compound, symmetry, functional, result
Sr2AgZn3Sn4, P-4m2, r²SCAN, Ag 4d orbital occupancy per atom 9.8; occupied Ag 4d band center relative to the Fermi level -5.06 eV; Zn 3d orbital occupancy per atom 10; occupied Zn 3d band center relative to the Fermi level -7.65 eV; Sn 5s orbital occupancy per atom 1.7; occupied Sn 5s band center relative to the Fermi level -7.37 eV
C16H22Cl2N2O6PdS2, P-1, r2SCAN+rVV10, Cl 3p orbital occupancy per atom 5.5; Cl 3p-band center vs. VBM (occupied states) -1.65 eV
C6H8BaN6O8, P-1, r2SCAN+rVV10, Ba 5p orbital occupancy per atom 6.0; Ba 5p-band center vs. VBM (occupied states) -9.67 eV; C 2p orbital occupancy per atom 1.8; C 2p-band center vs. VBM (occupied states) -6.33 eV; O 2p orbital occupancy per atom 4.8; O 2p-band center vs. VBM (occupied states) -2.80 eV
Sc3PtIn2, Cmmm, r²SCAN, In 5p orbital occupancy per atom 2.5; occupied In 5p band center relative to the Fermi level -2.70 eV
La2Ru2Cu, C2/c, r²SCAN, La 5d orbital occupancy per atom 2.2; occupied La 5d band center relative to the Fermi level -2.24 eV; La 4f orbital occupancy per atom 0.2; occupied La 4f band center relative to the Fermi level -1.55 eV; Ru 4d orbital occupancy per atom 7.4; occupied Ru 4d band center relative to the Fermi level -1.94 eV
Tl2BaMnBr6, P21/c, r2SCAN+U+rVV10, Tl 6s orbital occupancy per atom 2.0; Tl 6s-band center vs. VBM (occupied states) -3.35 eV; Tl 6p orbital occupancy per atom 0.9; Ba 5p orbital occupancy per atom 6.0; Ba 5p-band center vs. VBM (occupied states) -11.66 eV; Mn 3d orbital occupancy per atom 5.2
CaLaAgFeO6, P1, r2SCAN+U, Ag 4d orbital occupancy per atom 9.1; Ag 4d-band center vs. VBM (occupied states) -4.32 eV; La 5d orbital occupancy per atom 1.2; La 5d-band center vs. VBM (occupied states) -2.98 eV; La 4f orbital occupancy per atom 0.2; La 4f-band center vs. VBM (occupied states) -1.94 eV
La2Cu4Zn5, Fmmm, r²SCAN, Zn 3d orbital occupancy per atom 10; occupied Zn 3d band center relative to the Fermi level -7.43 eV